Computed values

ilmenite NiTiO3, Si at the Ni position, 1 out of 8; r²SCAN+rVV10 (remark: not the ground state); substitution energy E_sub -1.28 eV
Hf2Ge (I4/mcm), Ru substituting for Hf, 1 in 16; DFT-r2SCAN; lattice parameter a 6.515 angstrom; c-axis lattice parameter 5.320 angstrom; average distance from the impurity site to the 15 nearest atoms 3.161 angstrom; change in average atomic volume -1.946 %
V5Al2C3 (#166), neutral Al vacancy, 40 atoms per supercell; DFT-r2SCAN; DOS near E_F (about ±0.4 eV) 0.547 states/eV per atom
BaZrGeO5 (#15), Al at the Ge position, 1 out of 4; r²SCAN+rVV10; M_tot per cell 1 Bohr magnetons; maximum atom-resolved spin moment 0.513 Bohr magnetons
Sr2RuAlO6 (#225), Na at the Sr position, 1 out of 8; DFT-PBEsol (remark: not the ground state); DOS near E_F (about ±0.4 eV) 0.409 states/eV per atom; spin polarisation of the electronic states near the Fermi level 9.48 %; M_tot per cell 6.939 Bohr magnetons; maximum atom-resolved spin moment 1.076 Bohr magnetons
Zn2Cd2SSeTe2 (#38); Stillinger-Weber (force field); volume 27.2 Å³/atom
ZrNb2N (1 0 1) (#129), 9.4 Å thin film; DFT-PBEsol; surface energy 2.59 J m⁻²
LaPd9In2 (#123), Cd at the In position, 1 out of 4; TM; DOS near E_F (about ±0.4 eV) 0.721 states/eV per atom
Fe5CoPt4 (1 1 0) (#47), 6.5 Å thin film; DFT-r2SCAN (remark: doubtful: this method may have relaxed the cell to another structure than the given one); electron work function 4.79 eV
Hf6CuTe2, slab model of the (10-10) surface, thickness ≈ 13 Å, indices referred to the ordered cell, Ti substituted for the outermost Hf; DFT-PBEsol; net magnetization 0.21 μ_B/atom
Mg3Y3Au2Ga (P-62m); DFT-r2SCAN; lattice parameter a 7.652 angstrom; c-axis lattice parameter 4.024 angstrom
Ti2Cu3Al (10-10) (#194), 12.8 Å thin film; r²SCAN+D3(BJ); net magnetization 0.50 μ_B/atom
In4N3P (#156), neutral In vacancy (site 2 of 4), 32-atom cell, chemical potentials of the pure elements; DFT-r2SCAN; energy of formation 5.27 eV
Ta2RuFe3 (#194), neutral Fe vacancy, 36 atoms per supercell; DFT-r2SCAN; DOS near E_F (about ±0.4 eV) 0.976 states/eV per atom; spin polarisation of the electronic states near the Fermi level 3.35 %; M_tot per cell 39.26 Bohr magnetons; maximum atom-resolved spin moment 2.621 Bohr magnetons
TlSe-type InGaTe2 (I4/mcm), Cu substituting for Ga, 1 in 8; DFT-r2SCAN; lattice parameter a 8.345 angstrom; c-axis lattice parameter 6.847 angstrom; average distance from the impurity site to the 4 nearest atoms 2.658 angstrom; change in average atomic volume -3.763 %
CaZnIn5 (#123), Na at the Ca position, 1 out of 4; rev-vdW-DF2 (remark: doubtful: it includes the strain energy of another functional's geometry); substitution energy E_sub 1.03 eV
La3Pd4Ge4 (#12), Ga at the Ge position (5-fold site), 1 out of 12; DFT-r2SCAN; substitution energy E_sub 0.08 eV
Zr3C2 (11-20) (#166), 6.6 Å thin film; DFT-r2SCAN; DOS near E_F (about ±0.2 eV) 0.756 states/eV per atom
ZrNi4In (#216), Sn at the In position, Sn doping level: 25%; AM05; DOS near E_F (about ±0.4 eV) 0.865 states/eV per atom
TlGeF2Br (#11), two-dimensional (2D) nanosheet, 1L nanosheet; DFT-HSE06 (remark: doubtful: the cell may not be fully relaxed); theoretical band gap 3.79 eV
Mn4AuC2As (11-20) (#187), 5.9 Å thin film; DFT-HSE06; electron work function 4.36 eV
Al2In2AsSb3 (#5); DFT-PBEsol; H_V (empirical estimate) 3.969 GPa; speed of sound (longitudinal, polycrystalline) 4.164 km s⁻¹; polycrystalline shear wave velocity 2.293 km s⁻¹; Debye temperature from elastic constants 244.7 K
Ba4AuAg2 (1 1 0) (#12), 13.8 Å thin film; r²SCAN+SOC; electron work function 2.33 eV
HfPtNiIn (1 1 0) (#216), 11.3 Å thin film; MS-PBEl; electron work function 4.18 eV